formula; symmetry; system; method; remark; result
4H-silicon carbide; P6_3mc; carbon-site tin, polytype 4H, site C_h, charge state 0; DFT-PBEsol; from a small supercell, whose images affect the defect strongly; "on-site force constant of Sn (softest direction) 24.8 eV/Å²; on-site force constant of Sn (intermediate direction) 25.7 eV/Å²; on-site force constant of Sn (stiffest direction) 25.7 eV/Å²"
aluminum nitride; -; aluminum-site tin, q = -1; DFT (r2SCAN); -; "on-site force constant of Sn (softest direction) 15.1 eV/Å²; on-site force constant of Sn (intermediate direction) 15.1 eV/Å²; on-site force constant of Sn (stiffest direction) 15.3 eV/Å²"
zinc-blende aluminum phosphide; F-43m; aluminum-site tin, q = +1; DFT-PBEsol; -; on-site force constant of Sn (in any direction) 12.0 eV/Å²
zinc-blende AlAs; F-43m; Sn on Al's site, charge +1; hybrid DFT (HSE06); -; on-site force constant of Sn (in any direction) 11.7 eV/Å²
indium phosphide; -; phosphorus-site tin, q = -1; DFT-PBEsol; -; on-site force constant of Sn (in any direction) 10.7 eV/Å²